Computed values

Crystal & Symmetry & Theory & Remark & Volume per atom [Å^3/atom] \\
\hline
MgSc5Zn4 & P4/mmm & PET-OMat-S (machine-learned potential) & - & 19.8 \\
BaSrFe2Rh2P4 & C222 & HSE06 & - & 18.0 \\
Sc10Ag8SnSi & I4/mmm & r2SCAN & - & 20.0 \\
NbW3Pt2Al6 & R3m & PBEsol & - & 14.7 \\
Sr4Ca3Zn2 & C2/m & SevenNet-l3i5 (machine-learned potential) & doubtful: it relaxed to a cell whose proportions differ from the given one's by over 8% & 42.8 \\
Sn2Ge2SeS5 & P21 & rev-vdW-DF2 & - & 24.9 \\
Ba2Sr2Au2O & I4/mmm & PBEsol & - & 30.6 \\
B2 MoW & - & EAM (force field) & - & 15.9 \\
CaAu2Al & R-3m & PBEsol & - & 21.0 \\
Mg2HfZr3In2 & Fmmm & PET-OMat-S (machine-learned potential) & - & 21.8 \\
SrHfP2 & R3m & PBEsol & - & 22.1 \\
Ta3NbS8 & R3m & r²SCAN+D3(BJ) & - & 19.5 \\
YGa3As4 & Pmm2 & PET-MAD-S 1.6 (machine-learned potential) & - & 25.5 \\
MgTaOs2 & P4/mmm & PBEsol & - & 15.3 \\
Cr2InCl6 & P-31m & PBEsol & - & 25.4 \\
MgZn2SSe2 & P3m1 & PET-MAD-S 1.6 (machine-learned potential) & - & 22.7 \\